Calculated properties

- Ca4 In5 N4 (I4/mmm): r2SCAN+rVV10 atomic volume 19 Å³ per atom